Within LDA, YTeBr [Pmmn] (remark: without LO-TO splitting) is found to have a top optical phonon of 205 cm-1.

ZnPdNbTi [P4mm] was studied in PET-OMAD-S (machine-learned potential) (remark: without LO-TO splitting), where its top optical phonon equals 252 cm-1.

Within PET-OMat-S (machine-learned potential), Ga2CuSc2 [P4/mbm] (remark: without LO-TO splitting) is found to have a top optical phonon of 263 cm-1.

NbAlSc2O7 [Cm] was studied in SevenNet-l3i5 (machine-learned potential) (remark: without LO-TO splitting), where its top optical phonon equals 951 cm-1.